DFT results

A Ga atom (bonded to 5 O at 1.86 to 2.11 Å) in amorphous InGaZnO4 (melt-quench model no. 6, without defects) was studied in r2SCAN with semicore states (remark: such values missed their lab check; a learned potential made the glass), where its quadrupole coupling C_Q of ⁷¹Ga equals 23.9 MHz.